r2SCAN meta-GGA predicts that Pd2ZrGe in Cmcm has a Ge 4p orbital occupancy per atom of 3.0 and a germanium 4p band centre (filled states only, Fermi level at zero) of -3.86 eV. r2SCAN meta-GGA predicts that ZrPd3 in P63/mmc has a Zr 4d orbital occupancy per atom of 2.8, a zirconium 4d band centre (filled states only, Fermi level at zero) of -3.18 eV, a Pd 4d orbital occupancy per atom of 9.3 and a palladium 4d band centre (filled states only, Fermi level at zero) of -3.43 eV. r2SCAN meta-GGA predicts that Rh5CuZn2B2 in P4/mbm has a B 2p orbital occupancy per atom of 2.4 and a boron 2p band centre (filled states only, Fermi level at zero) of -4.83 eV. r2SCAN meta-GGA gives HoAuGe in P63mc a Ho 5d orbital occupancy per atom of 2.2, a holmium 5d band centre (filled states only, Fermi level at zero) of -3.77 eV, an Au 5d orbital occupancy per atom of 9.5, a gold 5d band centre (filled states only, Fermi level at zero) of -6.07 eV, a Ge 4s orbital occupancy per atom of 1.4 and a germanium 4s band centre (filled states only, Fermi level at zero) of -9.70 eV. r2SCAN+rVV10 gives CsKHI3 in Cmcm a Cs 5p orbital occupancy per atom of 6.0, a VBM-referenced center of mass of the occupied Cs 5p partial DOS of -7.28 eV, a K 3p orbital occupancy per atom of 6.0, a VBM-referenced center of mass of the occupied K 3p partial DOS of -12.56 eV, a H 1s orbital occupancy per atom of 0.7 and a VBM-referenced center of mass of the occupied H 1s partial DOS of -4.68 eV. r2SCAN+rVV10 predicts that AcSb3S6 in P21/m has a S 3p orbital occupancy per atom of 4.6 and a VBM-referenced center of mass of the occupied S 3p partial DOS of -2.48 eV. r2SCAN meta-GGA predicts that La2Zn4SnGe3 in P-4m2 has a La 5d orbital occupancy per atom of 2.2, a lanthanum 5d band centre (filled states only, Fermi level at zero) of -3.29 eV, a La 4f orbital occupancy per atom of 0.2, a lanthanum 4f band centre (filled states only, Fermi level at zero) of -1.66 eV, a Zn 3d orbital occupancy per atom of 9.9 and a zinc 3d band centre (filled states only, Fermi level at zero) of -8.23 eV. r2SCAN+U+rVV10 gives RbFeBr4 in P21/m a Rb 4p orbital occupancy per atom of 6.0, a VBM-referenced center of mass of the occupied Rb 4p partial DOS of -9.07 eV, a Fe 3d orbital occupancy per atom of 5.9, a VBM-referenced center of mass of the occupied Fe 3d partial DOS of -5.32 eV, a Br 4p orbital occupancy per atom of 5.5 and a VBM-referenced center of mass of the occupied Br 4p partial DOS of -1.23 eV. r2SCAN+U+rVV10 gives (NH4)2VOF4·H2O in P21/c a N 2p orbital occupancy per atom of 4.2, a VBM-referenced center of mass of the occupied N 2p partial DOS of -8.33 eV, a H 1s orbital occupancy per atom of 0.4, a VBM-referenced center of mass of the occupied H 1s partial DOS of -8.48 eV, a V 3d orbital occupancy per atom of 2.9 and a VBM-referenced center of mass of the occupied V 3d partial DOS of -3.29 eV. r2SCAN meta-GGA predicts that Sc3Cu2Zn7 in R-3m has a Sc 3d orbital occupancy per atom of 2.1, a scandium 3d band centre (filled states only, Fermi level at zero) of -1.56 eV, a Cu 3d orbital occupancy per atom of 9.8, a copper 3d band centre (filled states only, Fermi level at zero) of -3.20 eV, a Zn 3d orbital occupancy per atom of 10 and a zinc 3d band centre (filled states only, Fermi level at zero) of -7.51 eV. r2SCAN+rVV10 gives BaCd2SbP in P3m1 a Ba 5p orbital occupancy per atom of 6.0, a barium 5p band centre (filled states only, Fermi level at zero) of -13.80 eV, a Cd 4d orbital occupancy per atom of 10, a cadmium 4d band centre (filled states only, Fermi level at zero) of -9.17 eV, a Sb 5s orbital occupancy per atom of 1.8 and an antimony 5s band centre (filled states only, Fermi level at zero) of -9.27 eV. r2SCAN meta-GGA gives SrPdAuGa2 in I-4m2 a Ga 4p orbital occupancy per atom of 2.4 and a gallium 4p band centre (filled states only, Fermi level at zero) of -2.85 eV.